{"compound": "ordered Ge0.8Si0.2(100) surface", "space_group": "C2/m, monoclinic", "system": "11.5 Å film, hydrogen-capped", "method": "GGA-PBEsol", "electron affinity [eV]": 3.64}
{"compound": "4H-SiC(10-10) surface", "system": "10.7 Å film, hydrogen-capped", "method": "GGA-PBEsol", "electron affinity [eV]": 2.52}
{"compound": "Pb2SeTe", "space_group": "I41/amd", "system": "(110) surface, 8.9 Å film", "method": "GGA-PBEsol", "electron affinity [eV]": 3.89}
{"compound": "MnBiSe2Br(010) surface", "space_group": "Pnma, orthorhombic", "system": "8.0 Å film", "method": "r2SCAN+rVV10", "remark": "not the ground state", "electron affinity [eV]": 3.96}
{"compound": "Ga2Te5", "space_group": "Cmc21, orthorhombic", "system": "nanosheet, 1 layer", "method": "rVV10", "electron affinity [eV]": 4.23}
{"compound": "NaAuO2(100) surface", "space_group": "Cmcm, orthorhombic", "system": "9.0 Å film", "method": "SCAN+rVV10", "electron affinity [eV]": 3.78}
{"compound": "Li2HfCl6", "system": "substitutional Se on the Cl site (Se_Cl) in a sheet, 1 in 24", "method": "HSE12s", "electron affinity [eV]": 5.75}
{"compound": "Al2Te5", "space_group": "C2/m, monoclinic", "system": "nanosheet, 3 layers", "method": "rVV10", "electron affinity [eV]": 3.98}
{"compound": "wolframite-type InVO4", "space_group": "P2/c", "system": "(001) surface, 7.4 Å film", "method": "GGA-PBEsol", "electron affinity [eV]": 4.89}
{"compound": "wurtzite BP(10-10) surface", "system": "16.5 Å film", "method": "GGA-PBEsol", "electron affinity [eV]": 4.54}
{"compound": "CaYAgS3(001) surface", "space_group": "P21/m, monoclinic", "system": "8.8 Å film", "method": "DFT-LDA", "electron affinity [eV]": 4.15}
{"compound": "low-cristobalite BeF2(001) surface", "system": "9.9 Å film", "method": "r²SCAN", "electron affinity [eV]": 1.92}